[r²SCAN+rVV10 with HSE06 band edges] RuAl (110)/single-layer arsenene (remark: the sheet didn't stay whole; this method failed a lab check: a barrier's change between two contacts, against spectra): electron barrier = 0.878 eV, hole barrier = 1.23 eV
[r²SCAN+rVV10 with HSE06 band edges] LaAlO3 (11−20)/CoAl (110) interface: electron barrier = 1.57 eV
[r²SCAN+rVV10 with HSE06 band edges] Ta2O5 (100)/TiN (001) interface: electron barrier = 0.433 eV
[r²SCAN+rVV10 with HSE06 band edges] Au (111)/GdAlO3 (110) interface (remark: this method failed a lab check: a barrier's change between two metals on one substrate; 4f levels left out): electron barrier = 3.39 eV, hole barrier = 3.44 eV
[r²SCAN with HSE06 band edges] interface between Re and BP (001) (remark: this method failed a lab check: a barrier's change between two contacts on one III–V crystal; this method failed a lab check: a barrier's change between two nitrides or other such compounds on Si or Ge): electron barrier = 1.11 eV, hole barrier = 0.841 eV
[r²SCAN+rVV10 with HSE06 band edges] MnAs (10-10)/Ag2O (110) interface (remark: this method failed a lab check: a barrier's change between two metals on one substrate): electron barrier = 0.144 eV, hole barrier = 0.886 eV
[r²SCAN+rVV10 with HSE06 band edges] PdCoO2 (0001)/Cr2O3 (0001) interface (remark: this method failed a lab check: a barrier's change between two metals on one substrate): electron barrier = 1.76 eV, hole barrier = 2.79 eV
[r²SCAN with hybrid band edges] interface between a-YO1.09N0.27 and 4H-SiC (remark: a learned potential made the glass; this method failed a lab check: barrier for electrons): electron barrier = -0.317 eV
[r²SCAN+rVV10 with HSE06 band edges] CoPt (001)/AlAs (100) interface (remark: this method failed a lab check: a barrier's change between two metals on one substrate): electron barrier = 1.05 eV, hole barrier = 0.931 eV
[r²SCAN+rVV10 with HSE06 band edges] Y5Ge3 (10-10)/LaAsTe (101) interface (remark: this method failed a lab check: a barrier's change between two metals on one substrate): electron barrier = 0.108 eV, hole barrier = 0.347 eV
[r²SCAN+rVV10 with HSE06 band edges] RuO2 (110)/single-layer HfSe2 (remark: this method failed a lab check: a barrier's change between two contacts, against spectra): electron barrier = 0.743 eV, hole barrier = 0.393 eV
[r²SCAN+rVV10 with HSE06 band edges] Cu2SnTe3 (010)/CaCN2 (01-12) interface (remark: this method failed a lab check: a barrier's change between two metals on one substrate): electron barrier = 3.53 eV, hole barrier = 1.32 eV
[r²SCAN+rVV10 with HSE06 band edges] V3B2 (110)/Te4O9 (0001) interface (remark: this method failed a lab check: a barrier's change between two metals on one substrate): electron barrier = 0.971 eV, hole barrier = 2.65 eV
[r²SCAN+rVV10 with HSE06 band edges] LaScO3 (100)/Os (0001) interface: electron barrier = 2.84 eV
[r²SCAN+rVV10 with HSE06 band edges] LaSn3 (100)/Ba4As2O (001) interface (remark: this method failed a lab check: a barrier's change between two metals on one substrate): electron barrier = -0.0621 eV, hole barrier = 1.19 eV
[r²SCAN+rVV10 with HSE06 band edges] Pm-3m NbIr3(100) on P-43m Cu3VSe4(100) (remark: this method failed a lab check: a barrier's change between two metals on one substrate): electron barrier = 0.539 eV, hole barrier = 1.16 eV
[r²SCAN+rVV10 with HSE06 band edges] Td-WTe2/single-layer MoSe2 (remark: this method failed a lab check: a barrier's change between two contacts, against spectra): electron barrier = 0.855 eV, hole barrier = 0.950 eV
[r²SCAN+rVV10 with HSE06 band edges] P63/mmc Tl(10-11) on P63mc CdS(10-10) (remark: this method failed a lab check: a barrier's change between two metals on one substrate): electron barrier = 0.376 eV, hole barrier = 1.82 eV
[r²SCAN+rVV10 with HSE06 band edges] P63/mmc Hf(10-10) on P63/mmc BN(0001) (remark: this method failed a lab check: a barrier's change between two metals on one substrate): electron barrier = 1.98 eV, hole barrier = 3.54 eV
[r²SCAN+rVV10 with HSE06 band edges] Al (100)/Cu2HgSiTe4 (001) interface (remark: this method failed a lab check: a barrier's change between two metals on one substrate): electron barrier = 0.0890 eV, hole barrier = 0.604 eV
[r²SCAN+rVV10 with HSE06 band edges] NbB2 (10-11)/BaSiO3 (001) interface (remark: this method failed a lab check: a barrier's change between two metals on one substrate): electron barrier = 1.55 eV, hole barrier = 4.91 eV
[r²SCAN with HSE06 band edges] interface between Al and AlGaAs2 (110) (remark: this method failed a lab check: a barrier's change between two contacts on one III–V crystal; this method failed a lab check: a barrier's change between two nitrides or other such compounds on Si or Ge): electron barrier = 0.883 eV, hole barrier = 0.856 eV
[r²SCAN+rVV10 with HSE06 band edges] NbP (001)/GeS2 (001) interface (remark: this method failed a lab check: a barrier's change between two metals on one substrate): electron barrier = 1.43 eV, hole barrier = 2.03 eV
[r²SCAN+rVV10 with HSE06 band edges] FeCo (110)/InP (110) interface (remark: this method failed a lab check: a barrier's change between two metals on one substrate): electron barrier = 0.0979 eV, hole barrier = 1.28 eV